Crystal	Case	Method	Remark	Hf 4f7/2 relative binding energy (substrate line set to zero) [eV]	Hf 4f7/2 CLS in the initial-state approximation, relative to the substrate peak [eV]	Final-state (screening) contribution to the Hf 4f7/2 binding energy shift from the substrate line [eV]
bare monoclinic HfO2(001)	surface Hf atom (bonded to 6 O; 0.8 Å below the adsorbate-free surface's top heavy atom) beside intact adsorbed SiMe3(NHSiMe3), coverage 0.95 per nm²	r²SCAN ΔSCF on r²SCAN+rVV10 geometries	its lab check passed, but had no case like this; the surface is metastable, as it has a lower form; at best metastable, as a reacted form is lower; a bond of the surface opens; less sure for a transition metal in a compound	-0.25	-0.38	0.13